Calculated properties

With r²SCAN+rVV10, we obtain for Bi₂I₂MnTe₃ (R-3m, no. 166) a ΔH_f of -0.46 eV per atom.